Calculated properties

YSc2N3 (C2/m, no. 12); PBEsol (remark: doubtful: it includes the strain energy of another functional's geometry); E_form -2.0 eV atom⁻¹
Ga2BP3 (Pm); PW91; me* 0.31 m₀
r-BN, 2D form, 3-layer-thick film; vdW-DF-C09 (remark: doubtful); ionisation energy 5.6 eV
ZnTe (110), film 17.2 angstroms in thickness; r2SCAN (remark: doubtful: it includes the strain energy of another functional's geometry); surface energy 0.3 J/m2; vs observed: surface energy = 0.56 J/m² ((110) face, fracture energy, fracture experiments)
Mg5Hg3 (P6_3/mcm, no. 193), neutral mercury-on-magnesium antisite defect (Hg_{Mg}) (8-fold site), 32-site supercell, μ_Mg at the Mg-rich limit; SCAN (remark: doubtful: it includes the strain energy of another functional's geometry); E_form 1.7 eV
ThCr2Si2-type BaFe2As2 (101), film 11.2 angstroms in thickness; PBEsol (remark: doubtful); DOS within ~0.2 eV of EF 1.163 states/eV per atom
LaYZr2O7 (Imma, no. 74); SevenNet-0+D3(BJ) (machine-learned potential); modulus of rigidity (Hill average) 78.18 GPa; VRH Young's modulus 202.1 GPa; Γ-point frequency of the computational cell's topmost phonon branch 744.2 cm^-1; Poisson's ratio νH in the Hill approximation 0.293; longitudinal wave velocity of the polycrystalline aggregate 6.851 km/s; transverse elastic wave velocity in the polycrystal 3.710 km/s
Si5GeSn4 (R3m, no. 160); PBEsol; E_form 0.1 eV atom⁻¹